{"formula": "Co6 Cu3 Nb2 Ta1", "sg": "Immm", "xc": "PBEsol", "mean distance from Ta to its 8 nearest neighbours [Å]": 2.499}
{"formula": "Bi1 Nb1 Ta4", "sg": "Amm2", "xc": "r²SCAN", "mean distance from Ta to its 8 nearest neighbours [Å]": 2.909}
{"formula": "Nb4 Ta1 W1", "sg": "C2/m", "xc": "r²SCAN", "mean distance from Ta to its 8 nearest neighbours [Å]": 2.844, "mean distance from Nb to its 8 nearest neighbours [Å]": 2.845}